Compound  Symmetry  Case  Functional  Remark  Terrace-to-step segregation energy (lowest-energy site on each, positive for enrichment at steps) [eV]  Step energy change Δβ per unit length (S moved from terrace to step) [meV/Å]  log₁₀ of the step/terrace Boltzmann population ratio per site at 25 °C (lowest-energy site of each, dilute limit)  log₁₀ of the step/terrace Boltzmann population ratio per site at 200 °C (lowest-energy site of each, dilute limit)  log₁₀ of the step/terrace Boltzmann population ratio per site at 400 °C (lowest-energy site of each, dilute limit)
Cu  Fm-3m  adsorbed atomic S on the (111) surface, unreconstructed, with the B step (close-packed, with a triangular microfacet), on the vicinal (332) surface with terraces 11.7 Å wide, one S per 7.6 Å of step  GGA-PBEsol  not checked against measurements  0.31  -41  5.3  3.3  2.3